GGA-PBEsol run on Ba2ZnO2Br2 (space group C2/m, monoclinic) (remark: doubtful: two programs disagree under PBEsol) finished: hole effective mass mh* harmonically averaged over directions = 2.620 m0
mBJ run on LiBeP (space group P4/nmm, tetragonal) finished: hole effective mass mh* harmonically averaged over directions = 0.408 m0
GGA-PBEsol run on BeCdSSe (space group R3m) finished: hole effective mass mh* harmonically averaged over directions = 0.332 m0, GH = 25.83 GPa, Young's modulus (Voigt–Reuss–Hill average) = 68.18 GPa, elastic constant C11 = 87.54 GPa, elastic constant C12 = 40.59 GPa
LDA run on CsLiTe (space group P4/nmm, tetragonal) finished: hole effective mass mh* harmonically averaged over directions = 0.662 m0, GH = 9.84 GPa, Young's modulus (Voigt–Reuss–Hill average) = 25.45 GPa, elastic constant C11 = 37.25 GPa, elastic constant C12 = 9.42 GPa